Calculated properties

## transformation of HF plus Si(NH2)3(CH2SiH3) into SiH3(CH3) plus SiF(NH2)3 under aqueous conditions, undissociated species, c = 1 mol/L, pure H2O as implicit solvent only
ωB97M-V/SMD//B3LYP-D4 results
remark: checked against only a few measurements; the continuum hydrates HF too weakly
Gibbs free energy of reaction at 25 °C: -148.0 kJ/mol
ΔE_rxn (electronic): -137.7 kJ/mol

## Si(100)-(2×1), with one OH and one H on each dimer, and every OH on the same side of the row, O atom (in Cl2MoO2; bonded to Mo) of reacted MoO2Cl2 (inserted into a surface Si-Si bond), coverage 0.85 per nm²
r²SCAN ΔSCF on r²SCAN+rVV10 geometries results
remark: not checked against measurements; other products may be lower; less sure, as electrons probably drifted into a level that the hole pulls down
O 1s CLS vs. Mo-bonded O in gas-phase MoO2Cl2: -2.99 eV
final-state contribution to the O 1s core-level shift relative to O bonded to Mo in gas-phase MoO2Cl2: -2.67 eV

## a-InGaZnO4 (cooling rate 3 K/ps), Zn atom (neighbours O at 1.98, 2.02, 2.04, 2.06 and 2.25 Å; nearest metal Ga at 2.95 Å), non-defective cell, melt-quench realization 7
LAK ΔSCF on r²SCAN geometries results
remark: not checked against measurements; a learned potential made the glass
Zn 2p XPS binding energy shift vs. the mean over Zn atoms in the defect-free film: 0.01 eV

## gas-phase reaction TeBr2 + NH3 → TeBr(NH2) + HBr
ωB97M-V//PBE0-D3(BJ) results
remark: not checked against measurements
enthalpy of reaction at 298 K: 54.4 kJ/mol
Gibbs free energy of reaction at 298 K and 1 bar: 55 kJ/mol
Gibbs free energy of reaction at 500 K and 1 bar: 54 kJ/mol
Gibbs free energy of reaction at 700 K and 1 bar: 53 kJ/mol

## bare Ru(0001), surface Ru atom (bonded to 9 Ru, and to C of the adsorbate; 0.1 Å above the adsorbate-free surface's top heavy atom; one of 2 alike) beside the adsorbed product of the step Co(C5H5)(CO)* → Co(C5H5)* + CO* (earlier: CoCp(CO)2 dissociates at its bond to CO), coverage 0.99 per nm²
r²SCAN+rVV10 results
remark: not fully relaxed in its magnetic state; may be in another magnetic state; the product may have lower forms
Ru-Ru bond length (min): 2.62 Å
maximum Ru–Ru bond length: 2.76 Å
substrate–adsorbate bond distance d(Ru–C): 1.86 Å

## CCHCHCHCHCC(ads) → CCHCHCCHCC(ads) + H(ads) on the Mo(110) surface
RPBE//rev-vdW-DF2 results
activation energy from the adsorbed reactant: 0.65 eV

## the aqueous cleavage of the Si-N bond of Si(CH3)(OH)2-NHSiH3 (a cluster model of SiCN) by F⁻, 3 further explicit waters, etchant at 1 mol/L, associative path
ωB97M-V/SMD//B3LYP-D4 results
remark: this method missed its lab check; ωB97M-V's Si-N barriers are far below those from measured etch rates
gas-phase electronic term ΔE‡_gas of the Gibbs energy of activation at 25 °C: -62.6 kJ/mol
implicit solvation term in ΔG‡ (25 °C): 68.9 kJ/mol
ZPE correction to the activation free energy at 25 °C: 7.6 kJ/mol
thermal enthalpy correction to ΔG‡ (excluding ZPE) at 25 °C: -7.0 kJ/mol
entropy correction (-TΔS) to the Gibbs activation energy at 25 °C: 71.2 kJ/mol

## CHCHCCH* on Si-terminated IrSi(011) (setting with b < a < c)
optB88-vdW//rev-vdW-DF2 results
remark: the same calculation in rev-vdW-DF2 missed its lab check
formation energy ΔEf with respect to gaseous CH4 and H2: 4.63 eV

## gaseous P2H4⁻, doublet, anion of: diphosphane
ωB97X-D3(BJ) results
remark: the ion is at best metastable
bond distance d(P–H): 1.421 Å
P–P separation: 2.865 Å

## amorphous SiO2 with 4.1 OH per nm², reaction O-H* + O-W(NtBu)2(NMe2)* → (O)2W(NtBu)2* + HNMe2 (later ligand exchange; following O-H* + W(NtBu)2(NMe2)2 → O-W(NtBu)2(NMe2)* + HNMe2; the grafted W is bonded to one O of the surface), 1.45 nm² cell
ωB97M-V//r²SCAN+rVV10 results
remark: not checked against measurements; may be largely strain; one patch of a glass that a learned potential made
reaction energy ΔEr to the isolated products: 0.72 eV
pre-desorption reaction energy (to adsorbed products): -0.12 eV
desorption energy E_des (gaseous product): 0.84 eV

## Cu (Fm-3m), free-standing 5.06 nm thick (110) film, 40 atomic layers
RPBE on rescaled r²SCAN geometries results
remark: this method missed its lab check on elements' work functions
WF: 4.19 eV

## hydroxylated monoclinic ZrO2(-111), with 4.5 bridging OH per nm², reaction O-H* + Ru(tmm)(CO)3 → O-Ru(CO)3(tmm·H)* (Ru(tmm)(CO)3 = tricarbonyl(trimethylenemethane)ruthenium) at a full inhibitor layer of butylphosphonic acid (bound by BuPO3H2 + OH* → PC4H10O3* + H2O; 4.5 per nm²), 1.33 nm² cell, gas at 10 Pa
transition-state theory on ωB97M-V//r²SCAN+rVV10 results
remark: not checked against measurements; a structure isn't fully relaxed; from a constrained structure, not a true saddle; other bonds change too; the final products' energy is unknown; the reference layer relaxed to a lower form; with estimated vibrations
base-10 logarithm of the per-site net rate in s⁻¹ at 150 °C, assuming no competing reactions: -83.1
base-10 logarithm of the per-site net rate in s⁻¹ at 250 °C, assuming no competing reactions: -67.3
base-10 logarithm of the per-site net rate in s⁻¹ at 350 °C, assuming no competing reactions: -56.5

## beta-Si3N4 (P63/m), C on Si's site next to a vacancy of N, charge -1, on the N site with 3 Si at 1.73 to 1.74 Å
DFT-r2SCAN results
remark: such values missed their lab check; the frozen core may make Si's shifts 10 to 20% too large
Si 2p binding energy shift relative to defect-free bulk in the initial-state approximation (single atom 2.1 Å from the defect centre): -0.60 eV
Si 2p binding energy shift relative to defect-free bulk in the initial-state approximation (single atom 2.2 Å from the defect centre): -0.52 eV
initial-state Si 2p core-level shift (CLS) in binding energy vs. pristine bulk, mean over 2 atoms 2.9 Å from the defect centre: -0.48 eV
Si 2p binding energy shift relative to defect-free bulk in the initial-state approximation (single atom 3.1 Å from the defect centre): -0.51 eV
Si 2p binding energy shift relative to defect-free bulk in the initial-state approximation (single atom 3.4 Å from the defect centre): -0.60 eV
Si 2p binding energy shift relative to defect-free bulk in the initial-state approximation (single atom 3.6 Å from the defect centre): -0.76 eV

## bare W(110), reaction [C2H5O]* + Ru(EtCp)2 → EtCp* + [C2H5O]Ru(EtCp) (Ru(EtCp)2 = bis(ethylcyclopentadienyl)ruthenium) at a full inhibitor layer of ethanol (bound by EtOH → C2H5O* + ½ H2; 6.7 per nm²), 1.48 nm² cell, gas at 10 Pa
transition-state theory on rev-vdW-DF2//r²SCAN+rVV10 results
remark: not checked against measurements; an inhibitor lifts off the surface, over an unknown barrier; from a constrained structure, not a true saddle; the final products' energy is unknown; with estimated vibrations
base-10 logarithm of the per-site net rate in s⁻¹ at 150 °C, assuming no competing reactions: -57.0
base-10 logarithm of the per-site net rate in s⁻¹ at 250 °C, assuming no competing reactions: -46.5
base-10 logarithm of the per-site net rate in s⁻¹ at 350 °C, assuming no competing reactions: -39.3

## zinc-blende BN
PBEsol (partly with r²SCAN force constants) results
frequency of the highest phonon mode: 38.0 THz
speed of sound of the slow TA branch averaged over all directions: 10.2 km/s
speed of sound of the fast TA branch averaged over all directions: 11.1 km/s
longitudinal speed of sound vL averaged over all directions: 16.2 km/s

## bare monoclinic HfO2(001), etch step *Hf + *OH + HF(g) → *Hf-F + H2O(g) (HF turning OH into H2O; once the site has reacted with 1 HF), 1.06 nm² cell
r²SCAN+rVV10 results
remark: the surface is metastable, as it has a lower form
interatomic Hf-F distance in the activated complex (bond made by the reaction): 2.15 Å
interatomic O-H distance in the activated complex (bond made by the reaction): 1.23 Å
fluorine-hydrogen distance in the transition-state geometry, for the bond that breaks: 1.15 Å
r‡(O-Hf), shorter of two cleaved bonds: 2.30 Å
O-Hf distance at the transition state, a bond that the reaction breaks, longer of two: 2.30 Å
lower bound on the imaginary-mode wavenumber of the transition state: 496 cm-1